Task: estimate the r²SCAN result for rhombohedral Cs2Rb6K4Na2Si4Te3F24 (R-3m, No. 166).
Answer: enthalpy of formation -3.0 eV atom⁻¹

Task: estimate the r²SCAN result for monoclinic Na2BiCu4O8 (P21/m, No. 11).
Answer: enthalpy of formation -1.0 eV atom⁻¹

Q: What does r²SCAN give for monoclinic Hf5NbS8 (Pm, No. 6)?
A: The enthalpy of formation is -1.6 eV atom⁻¹.

Task: estimate the r2SCAN+U result for rhombohedral Ca33Mn4GeO38 (R3, No. 146).
Answer: enthalpy of formation -3.1 eV atom⁻¹

Task: estimate the r²SCAN result for monoclinic CaAl4SiN6 (P21, No. 4).
Answer: enthalpy of formation -1.5 eV atom⁻¹

Q: What does r²SCAN give for hexagonal Ti4Nb2SnB10S2 (P-6m2, No. 187)?
A: The enthalpy of formation is -1.0 eV atom⁻¹.

Task: estimate the OFR2 result for trigonal CoNi2 (P-3m1, No. 164).
Answer: enthalpy of formation 0.0 eV atom⁻¹

Q: What does r2SCAN+U give for triclinic KLiCu2Si4O10F2 (P-1, No. 2)?
A: The enthalpy of formation is -2.7 eV atom⁻¹.